Computed values

| formula | space group | case | method | remark | result |
|---|---|---|---|---|---|
| Cr5NiS8 | P2/m | at 600 K | r2SCAN | - | phonon frequency at which cumulative κ_lat reaches 50% of the total 72 cm⁻¹; phonon frequency at which cumulative κ_lat reaches 90% of the total 174 cm⁻¹ |
| Lu3O24Y13 | C2 | - | r2SCAN | signs depend on the cell's orientation | clamped-ion electro-optic coefficient r12 0.05 pm/V; clamped-ion electro-optic coefficient r32 -0.07 pm/V; clamped-ion electro-optic coefficient r61 0.05 pm/V; clamped-ion electro-optic coefficient r43 -0.07 pm/V; clamped-ion electro-optic coefficient r22 0.02 pm/V; clamped-ion electro-optic coefficient r41 0.00 pm/V |
| In2Mg5 | Ibam | - | r2SCAN | - | (1/ρ)(dρ/dT) at 300 K 0.36 % per K; 77 K resistivity 2.8 μΩ-cm; lowest 8 nm nanowire resistivity among the three axes at 300 K 31 μΩ-cm; current-weighted MFP at 300 K 11 nm; Drude relaxation time at 300 K 11 fs; electronic thermal conductivity from the Wiedemann–Franz law at 300 K 47 W/m-K |
| N11Pr3Si6 | P4bm | - | r2SCAN | - | rms vibrational amplitude of praseodymium in the c direction at 298 K 0.074 Å; u_rms,⊥c(Pr, 298 K) 0.058 Å; rms vibrational amplitude of silicon in the c direction at 298 K 0.053 Å; u_rms,⊥c(Si, 298 K) 0.053 Å; rms vibrational amplitude of nitrogen in the c direction at 298 K 0.067 Å; u_rms,⊥c(N, 298 K) 0.069 Å |
| Ag2F6Hf | P-62m | - | r2SCAN | - | maximum polar LO phonon wavenumber 475 cm⁻¹ |
| CdS | R3m | at 300 K | r²SCAN+rVV10 | - | phonon frequency at which cumulative κ_lat reaches 50% of the total 38 cm⁻¹; phonon frequency at which cumulative κ_lat reaches 90% of the total 75 cm⁻¹ |
| Bi2K2MgYb | P-4m2 | at 600 K | r²SCAN+rVV10 | - | phonon thermal conductivity (κph) 0.76 W/m-K; κ_lat without phonon-isotope scattering 0.77 W/m-K; lattice thermal conductivity at a grain size of 100 nm 0.58 W/m-K; lattice heat diffusivity 0.66 mm²/s; isochoric heat capacity per unit volume 1.15 MJ/(m³ K); heat-capacity-weighted relative anharmonic linewidth (% of phonon frequency) 4.5 |
| LiAlSi | F-43m | - | r2SCAN | - | average on-site harmonic force constant for lithium 49 N/m; average on-site harmonic force constant for aluminum 122 N/m; average on-site harmonic force constant for silicon 152 N/m |
| Sr2PbO4-type GeMn2O4 | - | at 600 K | r²SCAN+U | - | wavenumber below which modes carry 50% of the heat in a polycrystal with 100 nm grains 114 cm⁻¹; wavenumber below which modes carry 90% of the heat in a polycrystal with 100 nm grains 331 cm⁻¹ |
| ordered Mg2.5Zn0.5N2 | Pmmn | at 300 K | r2SCAN | - | a-axis lattice thermal conductivity 7.7 W/m-K; phonon thermal conductivity along b 5.3 W/m-K; lattice thermal conductivity along [001] 7.4 W/m-K |
| Ru2SiZr | Fm-3m | - | HSE06 + spin-orbit coupling | - | intrinsic carrier density at 600 K 1.9e+16 cm⁻³; intrinsic carrier density at 900 K 6.4e+17 cm⁻³ |
| GeSeTe | P1 | at 600 K | r²SCAN+rVV10 | - | a-axis lattice thermal conductivity 2.1 W/m-K; phonon thermal conductivity along b 0.78 W/m-K; lattice thermal conductivity along [001] 0.38 W/m-K |